First-principles data

* the reaction CO* → C* + O* on Si-terminated Mo3Si(110): r2SCAN+rVV10//rev-vdW-DF2 (remark: the same calculation in rev-vdW-DF2 missed its lab check; a much lower path may exist) Ea from the adsorbed reactant 2.09 eV, transition-state energy referenced to the vapour-phase reactant 0.37 eV
* Ru(10-11): cyclo[C(CH2CH3)CH(O)CHCHCHCH]* → cyclo[C(CH2CH2)CH(O)CHCHCHCH]* + H*: harmonic transition-state theory on r2SCAN+rVV10//rev-vdW-DF2 (remark: the same calculation in rev-vdW-DF2 missed its lab check on barriers) log10 of the forward rate constant in s⁻¹ at 200 °C 7.2, log10 of the forward rate constant in s⁻¹ at 300 °C 8.0, log10 of the forward rate constant in s⁻¹ at 400 °C 8.6, log10 of the site-normalized backward rate constant in s⁻¹ at unit coverages, 300 °C 3.5
* F_O in amorphous Ga-Zn oxide (Ga:Zn = 5:1), at an O site originally bonded to Ga at 1.90 Å, Ga at 1.92 Å, Zn at 2.01 Å, Zn at 2.12 Å, Fermi level at the conduction band minimum, against ½F2 and ½O2: DD-PBE0 (remark: a learned potential made the glass; not checked against measurements; one site in one model) energy required to form the defect in charge state +1 0.68 eV, energy required to form the defect in charge state -1 -0.10 eV
* Hf0.5Zr0.5O2 in the polar orthorhombic Pca2_1 structure with Y replacing 6.25% and Gd replacing 6.25% of the cations, charge-balanced by vacancies on 3.12% of the O sites, stress-free, one quasi-random Hf14Zr14Y2Gd2O62 cell: PBEsol (remark: not checked against measurements) unit-cell dimension a 5.254 Å, lattice constant b 5.076 Å, unit-cell dimension along the c axis 5.123 Å
* pristine am-InGaZnO4 surface, C atom (in CH3; bonded to 3 H, and to O of the surface) of reacted AlMe2Cl (split into CH3AlCl (on O) and CH3 (on O)), coverage 0.86 per nm²: PBEsol ΔSCF on r2SCAN+rVV10 geometries (remark: not checked against measurements; one small patch, and a learned potential made the glass; other products may be lower) C 1s CLS (reference: C bonded to 3 H and Al in AlMe2Cl gas) 2.40 eV
* pseudomorphic Rh overlayer on Ag(110): r2SCAN+rVV10 lattice mismatch strain with respect to the film's own fcc (110) (positive for a film in tension) 7.6 %
* α-cristobalite SiO2(101) with 4.9 NH2 per nm², band of the antisymmetric C-H stretch of CH3 bonded to Si (6 modes per cell) at the reacting site after the step N-H* + SiMe3(NMe2) → N-SiMe3* + HNMe2, 1.6 nm² cell: r2SCAN+rVV10 (remark: such values missed their lab check in r2SCAN+rVV10; one of several forms of this termination; the product may have lower forms) intensity-weighted centroid of the harmonic frequencies 3095 cm⁻¹, Morse-estimated fundamental ν01 2968 cm⁻¹, ν̃_harm with H replaced by ²H 2289 cm⁻¹
* amorphous 1:1:4 indium-gallium-zinc oxide, Ga atom (bonded to 4 O; 3.42 Å from the defect) at an O vacancy (charge +2; the missing O was bonded to 1 In and 3 Zn; nearest metals Zn at 2.4 Å, Zn at 2.4 Å, Zn at 2.4 Å, In at 2.6 Å and Zn at 3.1 Å): HSE06 on r2SCAN geometries (remark: such values missed their lab check; a learned potential made the glass; includes a lasting rearrangement of the glass) ⁷¹Ga quadrupolar coupling constant C_Q 16.2 MHz
* NiSi (nickel monosilicide) (Pnma, #62), suspended (001)-oriented film, 0.84 nm in thickness,, 12 atomic layers, both faces Si-terminated and cut 0.59 Å above the next Ni layer, with 5.9 F atoms/nm² adsorbed in an ordered layer on the top face, 300 K, current along [100]: r2SCAN (remark: not checked against measurements) Sharvin conductance per unit width with EF shifted by -0.2 eV 4.51 G₀/nm, Sharvin conductance per unit width with EF shifted by -0.1 eV 4.81 G₀/nm, Sharvin conductance per unit width with EF shifted by +0.1 eV 3.74 G₀/nm, Sharvin conductance per unit width with EF shifted by +0.2 eV 3.86 G₀/nm
* gaseous ZnCl(OiPr)⁺, doublet, cation of: chloro(isopropoxo)zinc: ωB97X-D3(BJ) (remark: the ion is at best metastable) Hirshfeld charge q(Zn) 0.71 e, Hirshfeld charge q(Cl) -0.17 e, Hirshfeld partial charge of the isopropoxo ligand 0.46 e, Hirshfeld spin population ρ_spin(Zn) 0.02, Hirshfeld spin population ρ_spin(Cl) 0.00, integrated Hirshfeld spin density on the isopropoxy group 0.97
* zinc-blende GeSi (F-43m), Rh on Si's site: DD-RSH-CAM max. stable charge state q 1 e, minimum stable charge q_min -1 e
* tetragonal rutile tin dioxide, Ta_i: r2SCAN with HSE06 band edges + a hydrogenic model with r2SCAN's band mass (remark: a lower state may be missing; spin-orbit coupling matters here, and is left out; less sure for a partly filled d or f shell; the host's gap may be too narrow) transition level ε(+/2+) measured from the VBM 2.75 eV, transition level ε(+/2+) measured down from the CBM 0.10 eV, transition level ε(0/+) measured from the VBM 2.83 eV, transition level ε(0/+) measured down from the CBM 0.02 eV
* Ge(100)-(2×1), with one H on each dimer atom, reaction Ge-H* + InMe3 → Ge-InMe2* + CH4 (ligand exchange on a hydrogen-ended surface), 1.28 nm² cell: transition-state theory on r2SCAN+rVV10 (remark: not checked against measurements) log10 k (s⁻¹) for barrier crossing from the adsorbed state, 300 °C 5.3, log10 k (s⁻¹) for barrier crossing from the adsorbed state, 400 °C 6.4
* amorphous InGaO_x (In/Ga = 2/1), O atom (bonded to 3 In and 1 Ga; 2.89 Å from the defect) at interstitial H (charge -1; as H on metal; nearest metals In at 1.8 Å, In at 2.2 Å, In at 2.5 Å, In at 3.0 Å and In at 3.2 Å): HSE06 on r2SCAN geometries (remark: such values missed their lab check; a learned potential made the glass; usually not the lowest form at this charge; includes a lasting rearrangement of the glass) electric quadrupole coupling constant C_Q of the O-17 nucleus 4.62 MHz
* wurtzite GaN doped with 12.5% Sc on the cation sites, stress-free, one quasi-random Ga42Sc6N48 cell, uniform polarization reversal through the layered hexagonal structure: r2SCAN (remark: the same calculation in r2SCAN+rVV10 missed its lab check; real films switch at far lower fields) Ec,int from the path's maximum slope, forward direction 33.7 MV/cm, intrinsic switching field from the maximum slope of the energy path, backward 33.4 MV/cm
* formation of the P(SH)⁺/SH⁻ ion pair in electron collisions with free P(SH)2 molecules: B2GP-PLYP-D3(BJ)//ωB97X-D3(BJ) (remark: not checked against measurements) minimum energy thermochemically required for the reaction at 0 K 8.77 eV